Computed values

Si8TaW2Zr [C222] was studied in PET-MAD-S 1.6 (machine-learned potential), where its formation energy per atom equals -0.30 eV/atom.
AuMg3 [P63/mmc] was studied in PET-MAD-S 1.6 (machine-learned potential), where its formation energy per atom equals -0.37 eV/atom.
A 2D slab of Sb2Se2SnTe2 [R3m] (1 layer thick) was studied in rVV10, where its formation energy per atom equals -0.18 eV/atom.
Ba2LaO6Ta [C2/m] was studied in MACE-MPA-0 (machine-learned potential), where its formation energy per atom equals -3.25 eV/atom.
Within GGA-PBEsol, AlGa4O12Sc3 [P1] is found to have a formation energy per atom of -2.65 eV/atom.
ordered Sr2Mg0.5Zn0.5B2O6 [C2/m] was studied in MACE-MPA-0+D3(BJ) (machine-learned potential), where its formation energy per atom equals -2.90 eV/atom.
Within LDA, LaNi2P2 [I4/mmm] (remark: doubtful: it includes the strain energy of another functional's geometry) is found to have a formation energy per atom of -1.02 eV/atom.
rock-salt NZr [Fm-3m] was studied in GGA-PBE (remark: doubtful: it includes the strain energy of another functional's geometry), where its formation energy per atom equals -1.75 eV/atom. Experimentally, it has a formation enthalpy of -365.5 kJ/mol (B1).
Ge3NbSi3Ta2 [C2] was studied in LDA (remark: doubtful: it includes the strain energy of another functional's geometry), where its formation energy per atom equals -0.44 eV/atom.
Within LDA, BrCl5Cs2Ti [I4mm] is found to have a formation energy per atom of -2.05 eV/atom.
HfTiBN [R3m] was studied in GGA-PBEsol (remark: doubtful: it includes the strain energy of another functional's geometry), where its formation energy per atom equals -1.28 eV/atom.
Within r²SCAN, InGa3PAs2Sb [Pmm2] (remark: doubtful: it includes the strain energy of another functional's geometry) is found to have a formation energy per atom of -0.37 eV/atom.
ordered PtSi0.5Ge0.5 [Pmc21] was studied in rev-vdW-DF2 (remark: doubtful: it includes the strain energy of another functional's geometry), where its formation energy per atom equals -0.49 eV/atom.
Within optB86b-vdW, Si6TaW2 [Fmmm] (remark: doubtful: it includes the strain energy of another functional's geometry) is found to have a formation energy per atom of -0.34 eV/atom.
Within PET-OMAD-S (machine-learned potential), a 2D slab of BaTe6Zr [Amm2] (1 layer thick) (remark: doubtful: it includes the strain energy of another functional's geometry) is found to have a formation energy per atom of -0.72 eV/atom.
Within PET-OMat-S (machine-learned potential), SSe3 [Im-3m] is found to have a formation energy per atom of 0.30 eV/atom.
Within MACE-MPA-0 (machine-learned potential), AgCs3O [P63/mmc] is found to have a formation energy per atom of -0.65 eV/atom.
Within PBEsol+D3, rhombohedral BiI3 [R-3] (remark: doubtful: it includes the strain energy of another functional's geometry) is found to have a formation energy per atom of -0.82 eV/atom. Experimentally, BiI3 (R-3) has a formation enthalpy of -151 kJ/mol (298 K).
N6Sc5Y [C2/m] was studied in PET-MAD-S 1.6 (machine-learned potential), where its formation energy per atom equals -2.15 eV/atom.
Within r²SCAN, CdZnO2 [Cm] is found to have a formation energy per atom of -1.39 eV/atom.
Within PBE+D3(BJ), AlGa2Li3S6 [C2] is found to have a formation energy per atom of -1.02 eV/atom.
Within SevenNet-l3i5+D3(BJ) (machine-learned potential), ordered Bi2Se1.5S1.5 [P2/m] is found to have a formation energy per atom of -0.43 eV/atom.
Mo2S8VW [Cm] was studied in rVV10 (remark: doubtful: it includes the strain energy of another functional's geometry), where its formation energy per atom equals -0.92 eV/atom.
Within GGA-PBEsol, InMg4Sb [R-3m] is found to have a formation energy per atom of -0.17 eV/atom.